DFT results

Crystal & Space group & Case & Method & Result \\
\hline
Mg3V2O8 & Cmce, No. 64 & Pt-for-Mg substitution (site 1 of 2), 1 out of 6 & HISS & calculated energy of the lowest unoccupied state relative to the highest occupied state 2.207 eV \\
Mg4IrPtSn2 & P-6m2, No. 187 & Ni-for-Ir substitution, 1 out of 4 & WC & D(E) averaged from about 0.4 eV below to about 0.4 eV above E_F 0.229 states/eV per atom \\
CsSnSb & P63mc & - & PBEsol & stiffness matrix element C13 14.12 GPa; stiffness matrix element C33 37.14 GPa; stiffness matrix element C44 15.37 GPa; VRH Poisson's ratio 0.264; longitudinal sound velocity v_l (polycrystalline) 2.795 km s⁻¹; v_t (polycrystal) 1.583 km s⁻¹ \\
PdPb2 & I4/mcm & (100) surface, 17.2 Å film & SG4 & workfunction 3.71 eV \\